With DFT (r2SCAN), we obtain for ScMo3B4 in Amm2 a plasma frequency ωp of 3.91 eV, a √⟨v_F²⟩ of 4.24 ×10⁵ m/s, a ρλ of 14.2 ×10⁻¹⁶ Ω m², a minimum unscreened plasma frequency of 3.69 eV, a max. plasma freq. of 4.22 eV and a ρλ product along the best axis of 12.5 ×10⁻¹⁶ Ω m².
With DFT (r2SCAN), we obtain for the La-Cu-Zn-Al compound La2CuZn3Al4 in P-4m2, #115 a volume of 19.6 Å³/atom.
Calculations on the Hf-Cr-Al compound HfCrAl in Imma, #74 with DFT (r2SCAN) yield a ⟨V_Bader⟩(Hf) of 17.1 Å³, a ⟨V_Bader⟩(Cr) of 17.4 Å³ and a ⟨V_Bader⟩(Al) of 16.4 Å³.
With r2SCAN + SOC, we obtain for C4H10N4O2 in P2_1/c, #14 a spin-orbit-induced spin splitting in the valence band of 0.00 meV, a spin-splitting coefficient αVB of 0.00 eV Å, a CB spin splitting of 0.00 meV and a spin-splitting parameter α of the conduction band of 0.00 eV Å.
Calculations on K2LiAsBr6 in R-3, #148 with r2SCAN+rVV10 yield an EFG Vzz (Br) of 30.9 ×10²¹ V/m², an EFG asymmetry parameter η at the Br site of 0.01, a magnitude of e²qQ/h at the Br site of 230 MHz and a highest pure quadrupole resonance frequency of bromine of 115 MHz.
Calculations on the Ca-Ti-Rh compound CaTi2Rh3 in P4/mmm, #123 with DFT (r2SCAN) yield a heat of formation of -0.74 eV/atom.
With hybrid DFT (HSE06), we obtain for Fr2TcF6 (francium technetium fluoride) in P-3m1, #164 a calculated direct gap Eg^dir of 4.48 eV.
With r2SCAN+U shifted to the HSE06 gap, we obtain for NiFeF4 (nickel iron fluoride) in Pnc2, #30 a refractive index na at 589 nm of 1.58, an index of refraction for b-polarized light (589 nm) of 1.56 and a refractive index nc at 589 nm of 1.58.
Calculations on C10H19N2O4P in P21 with r2SCAN+rVV10 yield an average net Bader charge per C atom of 0.42 e, an average net Bader charge per H atom of 0.04 e, an average net Bader charge per P atom of 3.50 e, an average net Bader charge per O atom of -1.29 e and an average net Bader charge per N atom of -1.62 e.
With r2SCAN+rVV10, we obtain for HgSbAs in P3m1 a DOS at EF of 0.27 per eV per atom.
With DFT (r2SCAN), we obtain for Na3IrO4 in Cmmm a modulus of the Ir atomic spin moment with SO coupling of 0.72 Bohr magnetons.
With r2SCAN+rVV10, we obtain for C18H13Br3N2O in P-1, #2 an electron effective mass of 6.00 m_e.
Calculations on AgCuVO4 (silver copper vanadium oxide) in I-4, #82 with hybrid DFT (HSE06) yield a calculated band gap of 2.36 eV.
With DFT (r2SCAN), we obtain for the Sc-Ru-Sn compound Sc3Ru2Sn in P4/mmm, #123 a 11 component of the elastic stiffness tensor in Voigt notation of 212 GPa, a 12 component of the elastic stiffness tensor in Voigt notation of 79.5 GPa, a 13 component of the elastic stiffness tensor in Voigt notation of 89.0 GPa, a 33 component of the elastic stiffness tensor in Voigt notation of 151 GPa, a 44 component of the elastic stiffness tensor in Voigt notation of 59.3 GPa and a 66 component of the elastic stiffness tensor in Voigt notation of 59.3 GPa.
Calculations on orthorhombic yttrium molybdate in Pbcn, #60 with DFT (r2SCAN) yield a n(Y 4d) per atom summed over filled states of 1.0, a centroid of the occupied Y 4d PDOS (E_VBM = 0) of -2.31 eV, a n(Mo 4d) per atom summed over filled states of 3.4, a centroid of the occupied Mo 4d PDOS (E_VBM = 0) of -3.29 eV, a n(O 2p) per atom summed over filled states of 4.8 and a centroid of the occupied O 2p PDOS (E_VBM = 0) of -1.57 eV.
Calculations on Mn2MoSe4 (manganese molybdenum selenide) in P1, #1 with DFT (r2SCAN) yield a 44 component of the elastic stiffness tensor in Voigt notation of 13.0 GPa, a 55 component of the elastic stiffness tensor in Voigt notation of 12.6 GPa, a 66 component of the elastic stiffness tensor in Voigt notation of 14.2 GPa, a 14 component of the elastic stiffness tensor in Voigt notation of 1.0 GPa, a 15 component of the elastic stiffness tensor in Voigt notation of -0.4 GPa and a 16 component of the elastic stiffness tensor in Voigt notation of -2.4 GPa.